* tungstenite (WS2) (No. 194), N_S–Ta_W complex, 2H polytype, at the measured lattice, charge -1, Cs symmetry, local vibrational mode: the 3rd highest of 4: r²SCAN harmonic wavenumber 573 cm⁻¹, ν̃_harm (¹⁴N → ¹⁵N at the defect's N) 554 cm⁻¹
* β-Si3N4(0001) with NH2 and NH coverages of 6.0 and 6.0 nm⁻², band of the rock of CH3 bonded to C (the higher in wavenumber of 2 such; 2 modes per cell) at the reacting site after the step Ru(dmbd)(CO)3 → Ru(dmbd)(CO)2* + CO (dmbd = 2,3-dimethylbutadiene), 1.5 nm² surface cell: PBEsol (remark: such values missed their lab check in r2SCAN+rVV10; the product may have lower forms) intensity-weighted mean harmonic frequency 1003 cm⁻¹
* hydroxylated α-Al2O3(0001) (15.3 bridging OH/nm²), band of the antisymmetric C-H stretch of CH2 bonded to C and Ru (2 modes per cell) at the reacting site after the step Ru(dmbd)(CO)3 → Ru(dmbd)(CO)2* + CO (dmbd = 2,3-dimethylbutadiene), 1.4 nm² surface cell: r2SCAN+rVV10 (remark: such values missed their lab check in r2SCAN+rVV10; the product may have lower forms) intensity-weighted mean harmonic frequency 3150 cm⁻¹, band position with Morse anharmonic correction 3020 cm⁻¹, harmonic wavenumber ν̃ of the deuterated analogue (D instead of H) 2343 cm⁻¹
* CuAu-I ordered InGaAs2 (P-4m2), vacancy of In next to interstitial H, In and Ga in alternate (001) planes (the real alloy is mostly random), charge -2, Cs symmetry, local vibrational mode: the highest of 3, mainly a stretch of As-H: PBEsol at r2SCAN's lattice harmonic frequency calculated in the 64-atom host supercell with one k-point 2020 cm⁻¹
* α-cristobalite SiO2(101) surface with 4.9 single silanol groups per nm², gain peak (mostly the O-H stretch of weakly hydrogen-bonded OH bonded to Si; the higher in wavenumber of 2 such) in the infrared difference spectrum (after less before, reacting groups only, field normal to the surface, 20 cm-1 line width) of the step O-H* + HfI4 → O-HfI3* + HI, 1.6 nm² surface cell: r2SCAN+rVV10 (remark: such values missed their lab check in r2SCAN+rVV10; the product may have lower forms) harmonic wavenumber 3713 cm⁻¹
* amorphous HfO2 surface model (OH coverage = 6.7 nm⁻²), band of the torsion of OH bonded to Hf (one mode per cell) at the reacting site before the step O-H* + HfCl4 → O-HfCl3* + HCl, 1.2 nm² surface cell: r2SCAN+rVV10 (remark: such values missed their lab check in r2SCAN+rVV10; one small patch, and a learned potential made the glass) harmonic wavenumber 676 cm⁻¹, harmonic wavenumber ν̃ of the deuterated analogue (D instead of H) 472 cm⁻¹
* amorphous InGaZnO4 surface model (OH coverage = 6.9 nm⁻²), band of the Hf-Cl stretch of Cl bonded to Hf (one mode per cell) at the reacting site after the step O-H* + O-HfCl3* → (O)2HfCl2* + HCl (earlier: HfCl4 binds at O-H and loses Cl as HCl), 1.2 nm² surface cell: PBEsol (remark: such values missed their lab check in r2SCAN+rVV10; one small patch, and a learned potential made the glass; the product may have lower forms; less sure, as it couples to atoms that were held) harmonic wavenumber 339 cm⁻¹
* Ir(111), with a quarter layer of O in fcc hollows (2×2), band of the scissor of CH2 bonded to two C (the lower in wavenumber of 2 such; one mode per cell) at the reacting site after the step Ru(EtCp)2 → C14H17Ru* + H* (Ru(EtCp)2 dissociates at a C-H bond of an ethyl's CH3), 1.0 nm² cell: rev-vdW-DF2 (remark: such values missed their lab check in r2SCAN+rVV10; the product may have lower forms) harmonic wavenumber 1347 cm⁻¹
* 4H-SiC, Mg_Si–Si_C complex, 4H polytype, charge +3, Cs symmetry, local vibrational mode: the 4th highest of 4, mostly of atoms other than the defect's Si, in a phonon gap: r²SCAN (remark: its lab check passed, but had no case like this) harmonic wavenumber 652 cm⁻¹, harmonic vibrational frequency with silicon-30 substituted for the defect's silicon-28 atom 652 cm⁻¹
* adsorbate-free Rh(111), band of the Rh-N stretch of NH2 bonded to N and Rh (mixed with the skeletal bend at NH bonded to N and two Rh; one mode per cell) at the reacting site after the step N2H4 → NHNH2* + H* (N2H4 dissociates at a bond to H), 1.0 nm² surface cell: rev-vdW-DF2 (remark: such values missed their lab check in r2SCAN+rVV10; the product may have lower forms) harmonic wavenumber 403 cm⁻¹
* saturated GaN(10-10) with one Ga–NH2 bond per topmost Ga and one N–H bond per topmost N, band of the antisymmetric N-H stretch of weakly hydrogen-bonded NH2 bonded to Ga (4 modes per cell) at the reacting site before the step N-H* + HfCl4 → N-HfCl3* + HCl, 1.0 nm² surface cell: rev-vdW-DF2 intensity-weighted mean harmonic frequency 3405 cm⁻¹
* baddeleyite (ZrO2), Ge_Zr–Si_Zr complex, charge -2, C1 symmetry, local vibrational mode: the 3rd highest of 3, mainly a stretch of O-Si: HSE06 at r2SCAN's lattice (remark: its lab check passed, but had no case like this; the structure may be metastable in r2SCAN) harmonic wavenumber 880 cm⁻¹